r²SCAN+U run on monoclinic Ca2Ni3O8 (C2/m) finished: net magnetization = 0.00 μ_B/atom
diffusion Monte Carlo on cohesion (with LDA's fixed nodes) run on Te4O9 (R-3) finished: cohesive energy E_coh from diffusion quantum Monte Carlo = 3.47 eV per atom
r2SCAN meta-GGA run on A15 Mo3Sn (Pm-3n), (100) surface finished: work function = 4.26 eV
HSE06+D3 run on tetragonal CuIn3As2Te2 (P-4m2) finished: K_HSE06 = 60 GPa, shear modulus calculated with the HSE06 hybrid functional = 26 GPa, Young's modulus calculated with HSE06 = 68 GPa, average elastic wave velocity vm = 2.32 km s⁻¹, minimum shear modulus = 16.3 GPa
r2SCAN meta-GGA run on tetragonal SrIr2GaSi (I4mm) finished: shear modulus of elasticity = 73 GPa, Young's modulus of elasticity = 178 GPa
r2SCAN meta-GGA run on FeAl5 (I4/mcm) finished: ρ = 3.37 g/cm^3, energy relative to competing phases = 53 meV/atom, atomization energy per atom = 3.87 eV per atom, DOS at the Fermi level = 0.32 per eV per atom
r2SCAN meta-GGA run on monoclinic Mg2TeO5 (C2/c) finished: K0 = 140 GPa
r2SCAN meta-GGA run on orthorhombic YCoGa (Pnma) finished: DOS at the Fermi level = 0.591 per eV per atom
r2SCAN meta-GGA run on Zr3TiCu2 (P4mm) finished: K0 = 118 GPa
r²SCAN+U run on Mg3Ni3MnO8 (R-3m) finished: K0 = 167 GPa
r2SCAN meta-GGA run on ilmenite-type lithium metaniobate, (0001) facet finished: γ_surf = 0.33 J/m²
r2SCAN meta-GGA run on monoclinic HfVO4 (C2/m), (001) facet finished: γ_surf = 0.92 J/m²